Relaxed structures from a DFT study of As on Ga's site at the perfect screw dislocation in GaP (F-43m)

They can include metastable forms and reference structures, such as a clean host or a free molecule. Learned potentials proposed many of the starting structures, and made any amorphous part.

The defect in the dipole's cell (AsGa287P288, charge +2), relaxed in r2SCAN:
576
Lattice="20.4179 -18.8984 1.9269 19.8643 18.8984 -1.9277 0 0 15.4207" pbc="T T T"
Ga 28.945 9.839 -0.94
P 13.307 8.984 -0.712
P 26.707 9.092 -0.719
Ga 13.302 6.622 -0.642
Ga 15.532 9.785 -0.57
Ga 24.45 13.034 -0.572
P 17.792 5.89 -0.479
P 24.475 5.957 -0.537
Ga 20.01 6.701 -0.464
P 20.004 9.06 -0.506
Ga 22.228 9.869 -0.543
P 15.531 12.148 -0.538
P 22.223 12.229 -0.486
Ga 17.752 12.956 -0.453
Ga 17.818 3.533 -0.337
P 17.73 15.316 -0.312
Ga 19.945 16.137 -0.285
P 13.641 -0.488 0.049
Ga 15.79 0.366 -0.036
Ga 39.156 0.387 0.026
P 19.87 18.491 -0.028
Ga 5.566 0.456 0.099
P 24.707 -3.514 0.388
Ga 13.577 -2.843 0.371
P 5.475 2.803 0.373
Ga 34.606 3.477 0.397
Ga 26.938 -2.743 0.48
P 32.362 2.636 0.532
Ga 7.7 3.55 0.612
Ga 11.351 -6.054 0.742
P 11.396 -3.736 0.664
P 7.7 5.922 0.716
P 29.22 -6.682 0.82
Ga 30.083 6.679 0.856
P 30.082 9.038 0.938
Ga 9.932 6.663 1.033
P 9.937 9.033 0.956
P 9.09 -6.703 1.072
Ga 31.437 -5.912 1.15
P 31.41 -3.498 1.231
P 27.839 5.958 1.174
Ga 12.175 9.78 1.167
Ga 25.585 9.886 1.242
P 12.236 2.676 1.298
Ga 27.802 3.619 1.255
P 14.436 5.856 1.328
P 25.59 12.249 1.31
Ga 16.659 6.657 1.426
Ga 23.351 6.736 1.4
P 16.654 9.019 1.374
P 23.356 9.093 1.369
Ga 18.877 9.826 1.422
Ga 14.405 12.93 1.373
P 4.555 -3.501 1.52
Ga 33.664 -2.81 1.521
Ga 6.768 -2.664 1.452
P 10.304 -0.555 1.506
P 25.602 2.821 1.523
Ga 14.45 3.493 1.473
P 21.135 5.923 1.473
P 18.869 12.186 1.469
Ga 21.09 12.995 1.464
P 18.945 2.742 1.626
Ga 21.151 3.566 1.61
P 21.059 15.353 1.615
P 33.496 -0.456 1.833
Ga 12.441 0.352 1.849
Ga 25.596 0.486 1.844
P 23.438 -0.377 1.926
Ga 2.2 0.42 1.926
Ga 19.025 0.39 1.907
Ga 35.766 0.36 1.931
P 16.824 -0.435 1.955
P 6.688 -0.327 2.006
P 19.226 -16.157 2.199
Ga 21.444 -15.338 2.217
P 21.343 -3.544 2.212
Ga 16.886 -2.792 2.195
P 14.674 -3.608 2.318
Ga 23.554 -2.73 2.254
P 35.726 2.706 2.284
Ga 4.363 3.582 2.312
P 21.416 -12.979 2.351
Ga 16.942 -12.247 2.391
Ga 23.64 -12.177 2.427
P 16.932 -9.886 2.444
Ga 19.159 -9.078 2.399
P 19.149 -6.715 2.354
Ga 14.684 -5.966 2.445
Ga 21.371 -5.907 2.362
P 14.708 -13.058 2.48
P 23.635 -9.812 2.457
P 25.861 -6.645 2.52
P 28.117 -3.499 2.546
Ga 10.198 -2.803 2.5
Ga 12.459 -9.112 2.649
Ga 25.86 -9.014 2.589
P 8.825 2.882 2.626
Ga 31.248 3.468 2.601
P 12.461 -6.758 2.666
Ga 28.102 -5.893 2.699
P 31.202 5.836 2.717
Ga 8.745 0.561 2.899
Ga 28.949 9.851 2.915
As 28.872 0.466 2.996
P 11.077 5.868 3.026
P 32.597 -6.752 3.075
Ga 7.964 -5.863 3.059
Ga 11.077 3.494 3.124
Ga 26.704 6.73 3.142
P 13.297 9.017 3.143
P 26.713 9.088 3.136
P 7.988 -3.488 3.221
Ga 30.32 -2.853 3.239
P 28.955 2.802 3.168
Ga 13.304 6.647 3.214
P 24.478 5.955 3.321
P 20.001 9.053 3.348
Ga 15.527 9.797 3.283
Ga 22.224 9.862 3.311
P 15.521 12.161 3.314
Ga 24.447 13.026 3.276
P 34.81 -3.604 3.426
P 17.785 5.878 3.376
Ga 20.003 6.693 3.391
P 22.221 12.221 3.366
Ga 17.745 12.964 3.402
Ga 3.409 -2.725 3.505
P 15.587 2.701 3.459
Ga 17.805 3.518 3.519
Ga 24.477 3.606 3.457
P 17.717 15.325 3.543
Ga 37.029 -2.793 3.553
P 22.278 2.779 3.556
Ga 19.933 16.143 3.573
P 3.266 -0.38 3.834
P 36.957 -0.435 3.795
P 26.804 -0.318 3.8
Ga 15.629 0.355 3.823
Ga 22.339 0.428 3.826
Ga 39.169 0.388 3.845
P 19.847 18.498 3.835
P 13.384 -0.461 3.922
P 20.155 -0.407 3.852
Ga 5.448 0.424 3.919
Ga 32.571 0.379 3.908
P 22.565 -16.125 4.122
P 18.01 -3.584 4.135
Ga 20.219 -2.763 4.111
Ga 18.094 -15.378 4.154
P 24.702 -3.488 4.246
Ga 13.525 -2.811 4.224
P 5.487 2.795 4.229
P 18.066 -13.018 4.298
Ga 20.293 -12.207 4.286
P 20.284 -9.843 4.329
P 22.504 -6.67 4.314
Ga 18.029 -5.944 4.275
Ga 34.608 3.5 4.274
P 24.759 -12.957 4.36
Ga 15.812 -9.116 4.388
Ga 22.511 -9.038 4.369
P 15.809 -6.755 4.357
Ga 24.73 -5.869 4.407
Ga 26.932 -2.719 4.353
P 30.42 -0.572 4.373
Ga 13.587 -12.284 4.455
Ga 26.984 -12.174 4.533
P 13.584 -9.926 4.527
P 26.983 -9.813 4.539
P 11.279 -3.513 4.498
P 32.377 2.687 4.453
Ga 7.69 3.668 4.508
Ga 11.3 -5.907 4.59
P 7.684 5.999 4.585
P 29.229 -6.707 4.683
Ga 30.072 6.668 4.715
Ga 29.22 -9.075 4.76
P 9.941 9.043 4.814
P 30.079 9.03 4.785
P 9.081 -6.681 4.931
Ga 9.936 6.676 4.888
Ga 31.488 -6.056 4.999
P 27.842 5.911 5.026
P 31.534 -3.721 5.085
Ga 12.177 9.785 5.053
Ga 25.576 9.886 5.09
P 12.224 2.628 5.182
Ga 27.806 3.553 5.194
P 14.429 5.839 5.179
P 16.652 9.015 5.224
P 23.351 9.088 5.223
P 25.575 12.242 5.165
Ga 14.407 12.925 5.243
Ga 6.787 -2.701 5.28
Ga 14.442 3.469 5.336
P 21.131 5.922 5.327
Ga 16.653 6.651 5.279
Ga 23.347 6.732 5.257
Ga 18.876 9.825 5.274
P 18.871 12.187 5.319
Ga 21.095 13 5.316
P 4.561 -3.515 5.368
Ga 33.727 -2.842 5.376
P 25.591 2.811 5.397
Ga 8.716 0.518 5.516
P 18.943 2.741 5.477
Ga 21.149 3.566 5.464
P 21.068 15.36 5.463
P 33.761 -0.484 5.701
P 16.822 -0.442 5.749
Ga 19.015 0.387 5.728
Ga 25.676 0.484 5.741
P 6.578 -0.376 5.794
P 23.482 -0.371 5.772
Ga 2.194 0.42 5.81
Ga 35.927 0.366 5.781
Ga 12.352 0.315 5.917
P 19.224 -16.158 6.047
Ga 16.877 -2.796 6.034
Ga 21.442 -15.344 6.066
P 14.667 -3.615 6.14
P 21.346 -3.541 6.073
Ga 23.555 -2.721 6.124
P 35.757 2.705 6.136
P 21.417 -12.983 6.204
Ga 16.945 -12.239 6.249
P 19.151 -6.712 6.213
Ga 21.373 -5.904 6.22
Ga 4.36 3.582 6.151
Ga 23.64 -12.18 6.281
P 16.934 -9.879 6.304
P 23.631 -9.817 6.311
Ga 19.161 -9.073 6.257
Ga 14.681 -5.974 6.284
P 14.715 -13.042 6.352
Ga 25.859 -9.034 6.439
P 25.853 -6.666 6.371
P 28.095 -3.528 6.385
P 8.82 2.757 6.416
Ga 12.454 -9.117 6.47
P 12.452 -6.759 6.461
Ga 28.085 -5.903 6.545
Ga 31.18 3.517 6.515
Ga 10.197 -2.897 6.567
P 31.207 5.877 6.583
P 30.431 -0.57 6.653
Ga 28.943 9.838 6.768
Ga 7.944 -5.876 6.925
Ga 30.341 -2.913 6.911
P 10.291 -0.573 6.91
P 11.064 5.861 6.877
P 32.595 -6.75 6.986
Ga 11.038 3.494 6.953
Ga 26.694 6.745 6.971
P 13.308 8.983 6.996
P 26.705 9.094 6.977
P 7.948 -3.515 7.106
P 28.966 2.762 7.063
Ga 13.303 6.622 7.067
Ga 15.532 9.784 7.139
Ga 24.449 13.036 7.134
P 17.791 5.89 7.231
P 24.475 5.951 7.174
Ga 20.008 6.701 7.246
P 20.003 9.06 7.203
Ga 22.226 9.87 7.165
P 15.531 12.147 7.171
P 22.221 12.23 7.223
P 34.813 -3.613 7.313
P 15.611 2.708 7.319
Ga 24.473 3.599 7.331
Ga 17.752 12.956 7.257
Ga 37.027 -2.795 7.423
Ga 3.421 -2.716 7.353
P 22.27 2.778 7.412
Ga 17.817 3.532 7.373
P 17.732 15.316 7.398
Ga 19.945 16.137 7.425
Ga 32.516 0.335 7.566
P 3.346 -0.367 7.693
P 20.123 -0.403 7.698
P 26.721 -0.378 7.702
P 36.964 -0.441 7.7
Ga 15.79 0.366 7.672
Ga 22.324 0.425 7.661
Ga 39.163 0.388 7.727
P 19.87 18.492 7.679
P 13.642 -0.488 7.758
Ga 5.565 0.457 7.808
P 22.559 -16.122 7.978
Ga 18.108 -15.369 8.01
P 17.993 -3.575 7.987
Ga 20.204 -2.758 7.962
Ga 28.838 0.542 7.99
Ga 20.298 -12.206 8.139
Ga 18.021 -5.936 8.129
P 24.699 -3.521 8.102
Ga 13.577 -2.844 8.08
P 5.475 2.803 8.082
Ga 34.601 3.482 8.115
P 18.074 -13.013 8.152
P 24.761 -12.955 8.218
P 20.285 -9.846 8.183
Ga 15.807 -9.101 8.245
Ga 22.509 -9.044 8.224
P 15.798 -6.74 8.213
P 22.499 -6.682 8.169
Ga 26.917 -2.713 8.202
Ga 13.583 -12.247 8.316
Ga 24.722 -5.884 8.26
P 32.374 2.643 8.273
Ga 7.7 3.549 8.322
Ga 26.981 -12.155 8.417
P 13.573 -9.883 8.383
P 26.984 -9.797 8.407
P 11.396 -3.737 8.372
P 7.7 5.921 8.426
P 29.224 -6.686 8.535
Ga 11.351 -6.054 8.45
Ga 29.226 -9.061 8.619
Ga 30.077 6.7 8.572
P 30.084 9.056 8.649
Ga 9.931 6.662 8.744
P 9.938 9.03 8.666
P 9.09 -6.702 8.779
Ga 31.447 -5.928 8.866
P 27.824 6.012 8.876
Ga 12.178 9.772 8.88
Ga 25.584 9.893 8.943
P 31.438 -3.531 8.955
P 12.237 2.676 9.008
Ga 27.82 3.689 8.959
P 14.436 5.857 9.039
P 25.59 12.254 9.015
Ga 16.659 6.657 9.136
Ga 23.351 6.74 9.107
P 16.654 9.019 9.085
P 23.355 9.097 9.077
Ga 18.877 9.826 9.133
Ga 14.407 12.925 9.086
P 4.554 -3.5 9.229
Ga 33.682 -2.815 9.232
Ga 6.768 -2.664 9.162
P 10.304 -0.555 9.215
P 25.624 2.804 9.24
Ga 14.45 3.494 9.183
P 21.134 5.923 9.181
P 18.868 12.186 9.18
Ga 21.09 12.996 9.175
P 18.941 2.743 9.337
Ga 21.147 3.565 9.32
P 21.058 15.354 9.327
P 33.562 -0.461 9.529
P 23.408 -0.38 9.635
Ga 2.2 0.42 9.636
Ga 12.442 0.352 9.559
Ga 19.023 0.391 9.615
Ga 25.579 0.439 9.565
Ga 35.803 0.363 9.631
P 16.823 -0.434 9.664
P 6.686 -0.326 9.716
P 19.229 -16.156 9.906
Ga 21.445 -15.338 9.925
P 21.333 -3.549 9.921
Ga 16.886 -2.79 9.905
P 14.675 -3.604 10.028
Ga 23.541 -2.73 9.963
P 35.742 2.709 9.99
Ga 4.363 3.582 10.022
P 21.416 -12.978 10.06
Ga 16.944 -12.245 10.101
Ga 23.64 -12.177 10.136
Ga 19.159 -9.078 10.109
P 19.146 -6.716 10.063
Ga 21.366 -5.909 10.071
P 14.714 -13.052 10.194
P 16.933 -9.884 10.154
P 23.635 -9.812 10.167
P 25.862 -6.646 10.229
Ga 14.685 -5.962 10.154
P 28.126 -3.492 10.247
Ga 10.198 -2.802 10.209
Ga 25.86 -9.013 10.299
P 8.825 2.882 10.336
Ga 31.226 3.519 10.32
Ga 12.461 -9.103 10.359
P 12.463 -6.75 10.376
Ga 28.099 -5.876 10.404
P 31.226 5.88 10.424
Ga 8.744 0.56 10.609
Ga 28.878 0.585 10.574
Ga 28.95 9.865 10.625
P 11.077 5.867 10.737
P 32.602 -6.766 10.79
Ga 7.964 -5.86 10.767
P 28.971 2.903 10.833
Ga 11.077 3.493 10.835
Ga 26.692 6.771 10.838
P 26.708 9.119 10.845
P 7.988 -3.486 10.929
Ga 30.346 -2.835 10.931
Ga 13.305 6.645 10.927
P 13.297 9.014 10.858
P 24.477 5.962 11.026
Ga 15.527 9.796 10.996
Ga 22.226 9.864 11.021
P 15.521 12.159 11.029
Ga 24.449 13.024 10.987
P 34.817 -3.611 11.141
Ga 24.48 3.608 11.141
P 17.785 5.879 11.086
Ga 20.005 6.694 11.1
P 20.003 9.053 11.058
P 22.222 12.222 11.077
Ga 17.745 12.964 11.115
Ga 3.409 -2.726 11.216
P 15.586 2.702 11.17
Ga 17.804 3.519 11.23
Ga 37.032 -2.794 11.266
P 22.278 2.783 11.265
P 17.716 15.325 11.259
Ga 19.932 16.143 11.287
P 3.264 -0.38 11.546
P 36.969 -0.436 11.508
P 26.835 -0.322 11.482
Ga 15.631 0.357 11.534
Ga 22.325 0.431 11.53
P 13.386 -0.459 11.633
P 20.145 -0.406 11.565
Ga 5.446 0.424 11.63
Ga 32.632 0.363 11.58
Ga 39.177 0.388 11.558
P 19.845 18.497 11.552
P 22.565 -16.125 11.831
P 18.01 -3.58 11.846
Ga 20.218 -2.761 11.82
Ga 18.103 -15.375 11.863
P 24.693 -3.504 11.946
Ga 13.527 -2.808 11.935
P 30.496 -0.568 11.861
P 5.486 2.795 11.94
P 18.071 -13.015 12.007
Ga 20.296 -12.206 11.996
P 20.283 -9.844 12.038
P 22.499 -6.675 12.022
Ga 18.032 -5.939 11.985
Ga 26.9 -2.672 12.012
Ga 34.624 3.509 11.976
P 24.758 -12.957 12.07
Ga 15.819 -9.104 12.098
Ga 22.509 -9.041 12.078
P 15.813 -6.746 12.067
Ga 24.723 -5.873 12.111
P 32.404 2.684 12.126
Ga 13.6 -12.257 12.163
Ga 26.983 -12.175 12.243
P 13.595 -9.905 12.237
P 26.982 -9.815 12.249
P 11.281 -3.508 12.209
Ga 7.69 3.667 12.219
Ga 11.302 -5.9 12.3
P 7.683 5.999 12.295
P 29.227 -6.709 12.387
Ga 30.081 6.694 12.409
Ga 29.218 -9.074 12.469
P 9.939 9.043 12.524
P 30.083 9.05 12.496
P 9.082 -6.67 12.642
Ga 9.936 6.676 12.598
Ga 31.488 -6.07 12.711
P 27.834 5.985 12.729
P 31.535 -3.744 12.782
Ga 27.797 3.648 12.775
Ga 12.176 9.783 12.767
Ga 25.577 9.888 12.809
P 12.224 2.629 12.894
P 14.43 5.839 12.892
P 16.653 9.015 12.935
P 23.351 9.091 12.935
P 25.576 12.244 12.881
Ga 6.788 -2.701 12.991
Ga 14.442 3.469 13.048
P 21.133 5.924 13.037
Ga 16.654 6.65 12.99
Ga 23.349 6.736 12.961
Ga 18.877 9.825 12.985
P 18.872 12.187 13.03
Ga 14.404 12.925 12.956
Ga 21.096 12.999 13.027
P 4.563 -3.517 13.079
Ga 33.72 -2.854 13.084
P 25.606 2.829 13.084
Ga 8.716 0.518 13.226
P 18.943 2.743 13.188
Ga 21.149 3.568 13.169
P 21.069 15.359 13.175
Ga 25.647 0.483 13.337
P 33.785 -0.49 13.402
Ga 19.015 0.39 13.443
P 6.578 -0.376 13.504
P 16.823 -0.44 13.463
P 23.469 -0.37 13.481
Ga 2.192 0.419 13.524
Ga 35.944 0.365 13.498
Ga 12.352 0.316 13.629
Ga 16.879 -2.794 13.746
P 19.229 -16.158 13.758
Ga 21.445 -15.343 13.777
P 21.348 -3.539 13.784
Ga 23.56 -2.723 13.82
P 35.763 2.706 13.842
P 21.418 -12.983 13.915
P 19.153 -6.709 13.924
Ga 21.375 -5.902 13.929
P 14.669 -3.611 13.852
Ga 4.36 3.582 13.863
Ga 16.953 -12.233 13.959
Ga 23.641 -12.18 13.992
P 16.939 -9.874 14.014
P 23.63 -9.818 14.021
Ga 19.164 -9.07 13.967
Ga 14.684 -5.969 13.995
P 14.725 -13.034 14.057
Ga 25.858 -9.035 14.148
P 25.849 -6.669 14.076
P 28.077 -3.532 14.061
P 30.475 -0.602 14.123
P 8.82 2.757 14.126
Ga 31.247 3.526 14.147
Ga 12.459 -9.105 14.179
P 12.456 -6.749 14.172
Ga 28.08 -5.905 14.246
Ga 10.198 -2.896 14.279
P 31.212 5.881 14.276
Ga 7.945 -5.874 14.638
Ga 30.314 -2.93 14.576
P 10.291 -0.572 14.622
P 11.064 5.862 14.587
P 32.593 -6.751 14.702
P 28.966 2.88 14.68
Ga 11.037 3.494 14.664
Ga 26.697 6.742 14.695
P 7.949 -3.514 14.818
Ga 28.662 0.621 14.838
P 34.804 -3.611 15.028
P 15.612 2.708 15.031
Ga 24.472 3.608 15.006
Ga 37.02 -2.795 15.137
Ga 3.423 -2.718 15.064
P 22.273 2.781 15.119
Ga 32.521 0.338 15.239
P 3.347 -0.369 15.406
P 20.13 -0.4 15.413
P 26.705 -0.391 15.394
P 36.953 -0.441 15.427
Ga 22.331 0.429 15.372
P 22.559 -16.123 15.691
Ga 18.114 -15.367 15.721
P 17.997 -3.573 15.699
Ga 20.209 -2.756 15.673
Ga 18.024 -5.934 15.84
P 18.076 -13.011 15.863
P 24.761 -12.955 15.929
Ga 20.3 -12.204 15.851
P 20.287 -9.844 15.894
Ga 22.511 -9.042 15.935
P 15.801 -6.738 15.924
P 22.502 -6.678 15.88
Ga 13.591 -12.242 16.018
Ga 15.81 -9.099 15.954
Ga 24.727 -5.883 15.967
Ga 26.981 -12.155 16.128
P 13.575 -9.88 16.092
P 26.984 -9.795 16.118
Ga 29.226 -9.06 16.328
